First-principles data

SevenNet-l3i5 (machine-learned potential) predicts that Mg2Hg3Te5 (I-4m2) has a formation energy of -0.45 eV per atom.
r2SCAN gives IrNiCuAl₃ (P4mm) (remark: without LO-TO splitting) a highest zone-center phonon frequency of 408 cm⁻¹.
PBEsol predicts that ordered Hg₀.₂₅Zn₀.₇₅Se₀.₂₅Te₀.₇₅ (R3m) has a shear modulus (Hill average) of 20.42 GPa, a Young's modulus (Hill average) of 53.86 GPa, an elastic constant C11 of 78.63 GPa, an elastic constant C12 of 34.37 GPa, an elastic constant C13 of 31.92 GPa and an elastic constant C33 of 92.72 GPa.
B1WC gives SrMg₅Te₆ (C2/m) a volume of 27.3 Å³ per atom.
SCAN+rVV10 predicts that KScPo₂ (P6₃/mmc) has a volume of 34.4 Å³ per atom.
r2SCAN predicts that Na₂H₆PtO₆ (P3̄) (remark: doubtful: it includes the strain energy of another functional's geometry) has a formation energy of -1.21 eV per atom.
r2SCAN gives PbBe₃TeSSe₂ (Cm) a static dielectric constant of 12.6.
SevenNet-l3i5 (machine-learned potential) gives Ni₂AgCuIn₂ (P3m1) (-2% biaxial strain in the (11-20) plane) a lowest optical phonon at the zone centre (negative if imaginary) of 60.69 cm⁻¹.